First-principles data

Q: What does r²SCAN molecular dynamics give for one impact of a neutral 5 eV H atom on bare MgO(100) (incident along the normal, on a line that passes 1.09 Å from O at the top and 1.11 Å from Mg at the top, slab at 0 K, depths below the host's highest atom, negative above it) (remark: the total energy wasn't well conserved; one trajectory, not a mean)?
A: The total kinetic energy of the slab atoms after 0.3 fs is 0.00 eV, the total kinetic energy of the slab atoms after 2.3 fs is 0.00 eV, the total kinetic energy of the slab atoms after 4.3 fs is 0.00 eV, the total kinetic energy of the slab atoms after 6.3 fs is 0.00 eV, the total kinetic energy of the slab atoms after 8.6 fs is 0.04 eV and the total kinetic energy of the slab atoms after 11.4 fs is 0.40 eV.

Q: What does r²SCAN molecular dynamics give for one impact of a neutral 25 eV H atom on rearranged form of amorphous Si3N4 with NH2 and NH (incident along the normal, aimed at a point 0.1 Å from the highest Si atom, on a line that passes 0.60 Å from H 0.7 Å above the top and 0.66 Å from N at the top, slab at 0 K, depths below the host's highest atom, negative above it) (remark: one trajectory, not a mean; a learned potential made the glass)?
A: The total kinetic energy of the slab atoms after 0.1 fs is 0.00 eV, the total kinetic energy of the slab atoms after 1 fs is 0.00 eV, the total kinetic energy of the slab atoms after 2 fs is 0.00 eV, the total kinetic energy of the slab atoms after 2.9 fs is 0.00 eV, the total kinetic energy of the slab atoms after 3.8 fs is 0.14 eV and the total kinetic energy of the slab atoms after 4.8 fs is 1.16 eV.

Task: estimate the r²SCAN molecular dynamics result for one impact of a neutral 25 eV Kr atom on Br/Si(100)-(2×1) (two Br per dimer, one on each atom) (incident along the surface normal, on a trajectory passing 0.93 Å from the Br atom 2.1 Å above the top and 0.70 Å from the Si atom at the top, substrate at 0 K, depth measured down from the topmost host atom, negative above it) (remark: one trajectory, not a mean).
Answer: total kinetic energy of the slab atoms after 1.3 fs 0.00 eV, total kinetic energy of the slab atoms after 9.8 fs 0.00 eV, total kinetic energy of the slab atoms after 18.4 fs 0.01 eV, total kinetic energy of the slab atoms after 27.3 fs 0.19 eV, total kinetic energy of the slab atoms after 37.7 fs 3.89 eV and total kinetic energy of the slab atoms after 53.6 fs 14.46 eV